crystal, symmetry, theory, bulk modulus [GPa]
HgZnSeTe, "R3m, #160", DFT-PBEsol, 51